r2SCAN run on Be3SiO5 (No. 2) finished: mass density = 2.70 g/cm3, formation energy ΔEcp relative to the most competing phases = 68 meV per atom, energy of cohesion = 6.28 eV per atom